DFT results

## clean Co(0001) surface, reaction MoO2Cl2 → MoOCl2* + O* at a full inhibitor layer of (dimethylamino)trimethylsilane (bound by SiMe3(NMe2) → SiC5H14N* + ½ H2; 2.0 per nm²), less one molecule per cell,, supercell area 1.47 nm², p_gas = 10 Pa
transition-state theory on r2SCAN+rVV10 results
remark: not checked against measurements; with estimated vibrations
log10 of the attempt frequency for reaction from the adsorbed state in s⁻¹ at 400 °C: 13.2
log10 of the first-order rate constant for reaction of the adsorbed species, in s⁻¹, at 400 °C: 9.1

## orthorhombic RhSi (Pnma, orthorhombic), Rh self-interstitial, lowest-energy non-dumbbell interstitial found, in an open site
RPBE + dilute-defect thermodynamics with r2SCAN vibrations results
remark: not checked against measurements
log₁₀ of the thermal-equilibrium defect concentration per lattice site at 400 °C at exact stoichiometry: -19.7
log10 of the equilibrium defect site fraction (per lattice site) at 400 °C, 0.2 at.% Rh excess: -10.7
log10 of the equilibrium defect site fraction (per lattice site) at 400 °C, 0.2 at.% Si excess: -27.4

## N on S's site beside N on S's site in the same plane in free-standing monolayer 2H-WS2
HSE06 hybrid DFT results
remark: such sites, shapes and spins missed their lab check
spin magnetic moment per supercell, charge state +1: 1 μ_B
spin magnetic moment per supercell, charge state 0: 0.0 μ_B
spin magnetic moment per supercell, charge state -1: 1 μ_B
spin magnetic moment per supercell, charge state -2: 0.0 μ_B

## wz-Ga0.75Sc0.25N containing compensating V_cation (2.08% of cation sites) and V_N (2.08% of N sites), zero stress, one Ga35Sc12N47 special quasirandom structure (SQS)
r2SCAN+rVV10 results
volume/cation: 24.13 Å3
c/a ratio: 1.592
mean internal coordinate u: 0.3896

## cubic Ge (Fd-3m, cubic), negative Frank partial dislocation, Burgers vector 1/3⟨111⟩, line along ⟨110⟩, fault plane (111), core structure: 5/7 ring, with every atom fourfold, dipole array with cores 17 Å apart
r2SCAN meta-GGA results
remark: not checked against measurements; the cell has little or no gap, so it may not be converged
dislocation core energy per unit length (core radius rc = b): 0.674 eV/Å
E_core + Eel + ESF per unit length of dislocation: 0.985 eV/Å

## gaseous La(iPrCp)3, name: tris(isopropylcyclopentadienyl)lanthanum
ωB97M-V without VV10//ωB97X-D3(BJ) results
electric dipole moment: 1.42 D

## defect complex of an oxygen vacancy and an added nitrogen atom near the a-HfO2/a-InGaZn4O7 heterointerface, at a depth of 1.0 Å in amorphous HfO2 from interface 1
HSE06 hybrid DFT results
remark: one site in one model; the defect moves or rebonds away from this site; a lower structure may be missing; a nearby site is lower; a lower state of another sort isn't counted; includes a wider rearrangement of the stack; not checked against measurements
Eb(N) at EF = EV of a-InGaZn4O7 (vs. free N atom, Eb > 0 means bound): 2.87 eV
N binding energy with EF at midgap of a-InGaZn4O7 (free-atom reference, positive = bound): 1.64 eV

## alpha-cristobalite SiO2 (101) surface carrying 4.9 × 10¹⁴ single silanols/cm², band of the bend of OH bonded to Si (the 3rd highest in wavenumber of 3 such; 3 modes per cell) at the reacting site after the step O-H* + Hf(OMe)4 → O-Hf(OMe)3* + MeOH, 1.6 nm² surface cell
DFT (PBEsol) results
remark: such values missed their lab check in r2SCAN+rVV10; the product may have lower forms
ω_harm (intensity-weighted mean): 890 cm-1

## dissociative electron attachment to gas-phase LaCl2Br yielding Br⁻ and LaCl2
r2SCAN-D4//ωB97X-D3(BJ) results
remark: not checked against measurements
reaction threshold energy from thermochemistry at 0 K: 1.33 eV

## (hexafluoroacetylacetonato)(vinyltrimethylsilane)copper adsorbed on bare Cu(111), not dissociated, surface concentration 0.67E14 cm-2
vdW-DF2 results
remark: the same calculation in r2SCAN+rVV10 missed its lab check; partly dissociated, with a bond stretched by over 18%
E_ads (negative for stable adsorption): -0.96 eV

## Si3Ge (P-4m2) containing 1.5×10²¹ Al atoms/cm³ in place of 12.5% of the Ge atoms, atomically ordered alloy, neutral dopants on a regular lattice, r2SCAN cell of the dopant-free crystal, SOC off
HSE06 on r2SCAN geometries results
remark: this method missed its lab check
optical effective mass of the valence-band holes: 0.379 m₀
plasma energy Ep without background dielectric screening: 2.34 eV

## the reaction Al(dmap)(CH3)* → Al(dmap)* + CH3* on Al-terminated θ-CuAl2(001), dmap: 1-dimethylamino-2-propoxide
r2SCAN+rVV10//rev-vdW-DF2 results
remark: the same calculation in rev-vdW-DF2 missed its lab check
barrier height from the adsorbed reactant to the transition state: 0.48 eV